Computed values

Q: What does DFT (LDA) give for Te replacing As (site 2 of 2) in rhombohedral In7P3As4 (#146) (sublattice concentration 1/8) (remark: doubtful: it includes the strain energy of another functional's geometry)?
A: The substitution energy is 0.28 eV.

Q: What does HISS+SOC give for the (010) facet of monoclinic MgHg2SeTe2 (#8) (9.0 Å thick film)?
A: The ionization potential is 5.99 eV.

Task: estimate the r²SCAN+D3(BJ) result for neutral antisite Nb on the Te sublattice in tetragonal Nb3Te2 (#139) (25-atom simulation cell).
Answer: average outward relaxation of the first-neighbor shell around the defect 0.019 angstrom and maximum displacement of a host atom from its unrelaxed position 0.230 angstrom

Q: What does r²SCAN+rVV10 give for In replacing Zn (site 2 of 3) in trigonal Cd3Zn3Se2Te4 (#156) (sublattice concentration 1/9) (remark: doubtful: it includes the strain energy of another functional's geometry)?
A: The substitution energy is 1.02 eV.

Task: estimate the DFT-PBEsol result for the (100) surface of Pd3Ni (I4/mmm) (5.7 Å film).
Answer: specific surface energy 2.00 J m⁻²

Task: estimate the DFT-r2SCAN result for O replacing C in trigonal V4Au2CN (#164) (sublattice concentration 1/4).
Answer: cell length a 2.943 angstrom, c 13.09 angstrom, average of the 6 shortest interatomic distances from the doping site 2.028 angstrom and volume change per atom 0.050 %

Task: estimate the DFT-r2SCAN result for Cl substituting for S in vysotskite (PdS) (P42/m) (1 in 16).
Answer: substitution energy 0.38 eV

Task: estimate the HSE12s result for the (001) facet of tetragonal CsO4Br (#141) (7.4 Å thick film) (remark: doubtful: it includes the strain energy of another functional's geometry).
Answer: specific surface energy 0.08 J m⁻²

Q: What does DFT-PBEsol give for a film, in (100) orientation, of InBiS2 (around 12 Å in thickness, indices relative to the ordered structure's axes, outermost S exchanged for O) (remark: doubtful)?
A: The work function Φ is 4.15 eV.

Q: What does MACE-MPA-0 (machine-learned potential) give for the (11-20) facet of trigonal Ti2AgCu3 (#156) (6.7 Å thick film)?
A: The specific surface energy is 1.18 J m⁻².

Task: estimate the r²SCAN+SOC result for Al replacing As in hexagonal LaPtAs (#194) (sublattice concentration 1/12).
Answer: density of states N(E) averaged over approximately E_F ± 0.4 eV 0.309 states/eV per atom

Task: estimate the DFT-PBEsol result for the (110) surface of V2Pd3 (I4/mmm) (3.8 Å film).
Answer: specific surface energy 2.34 J m⁻²

Task: estimate the BEEF-vdW result for the (10-10) facet of trigonal TiPd7Cu4 (#164) (11.1 Å thick film) (remark: doubtful: it includes the strain energy of another functional's geometry).
Answer: specific surface energy 1.43 J m⁻²

Q: What does DFT-r2SCAN give for Co replacing Fe (site 2 of 3) in monoclinic Hf6Fe5Ni (#12) (sublattice concentration 1/10) (remark: doubtful: the cells may be in different spin or electronic states, so their differences needn't come from the stated change)?
A: The density of states N(E) averaged over approximately E_F ± 0.4 eV is 0.562 states/eV per atom and the net μ_spin per cell is 5.803 μB.

Q: What does DFT-r2SCAN give for a neutral Ag vacancy in BaAg3Te3 (R-3) (28-atom cell)?
A: The density of states N(E) averaged over approximately E_F ± 0.4 eV is 0.693 states/eV per atom.

Task: estimate the DFT-r2SCAN result for the (001) facet of orthorhombic CoPt2 (#63) (9.5 Å thick film).
Answer: computed energy band gap 0.00 eV